{"compound": "cubic Y2O3", "space_group": "Ia-3", "system": "Ca on Y's site next to Si on Y's site, charge +1, C1 symmetry, local vibrational mode: the 3rd highest of 4, mainly a stretch of O-Si", "method": "DFT-r2SCAN", "remark": "its lab check passed, but had no case like this", "²⁸Si→³⁰Si isotope shift of the harmonic frequency for the defect's Si atom [cm^-1]": -8.4}